r²SCAN run on LaMgGa2Al2 intermetallic [No. 164] finished: interband ε2 (0.5 eV) = 95, interband ε2 (0.75 eV) = 73, interband ε2 (1 eV) = 51, interband ε2 (1.25 eV) = 39, interband ε2 (1.5 eV) = 30, interband ε2 (2 eV) = 23
r²SCAN run on Cr3Fe intermetallic [No. 65] finished: interband ε2 (0.5 eV) = 32, interband ε2 (0.75 eV) = 41, interband ε2 (1 eV) = 36, interband ε2 (1.25 eV) = 30, interband ε2 (1.5 eV) = 23, interband ε2 (2 eV) = 24
r²SCAN run on calcium nickel germanide Ca2NiGe2 [No. 12] finished: interband ε2 (0.5 eV) = 23, interband ε2 (0.75 eV) = 16, interband ε2 (1 eV) = 15, interband ε2 (1.25 eV) = 15, interband ε2 (1.5 eV) = 12, interband ε2 (2 eV) = 16
r²SCAN run on Ag2Zn7Al2 intermetallic [No. 12] finished: interband ε2 (0.5 eV) = 72, interband ε2 (0.75 eV) = 75, interband ε2 (1 eV) = 61, interband ε2 (1.25 eV) = 58, interband ε2 (1.5 eV) = 52, interband ε2 (2 eV) = 33